Simulation summary

We ran DFT (r2SCAN) on carbon substituted for silicon at the (011) twin boundary in MnP-structured NiSi (3.01 solute atoms per nm²) and found that its minimum C–Ni separation is 1.95 Å, its C solute Bader net charge is -0.74 e and its GB expansion along the plane normal, referenced to the clean GB is -0.15 Å.
We ran DFT (r2SCAN) on interstitial C at the Σ3 (111)[1-10] symmetric tilt grain boundary in CsCl-type NiAl (1.76 solute atoms per nm²) and found that its minimum C–Ni separation is 1.84 Å, its minimum C–Al separation is 2.05 Å, its C solute Bader net charge is -2.30 e and its GB expansion along the plane normal, referenced to the clean GB is 0.07 Å.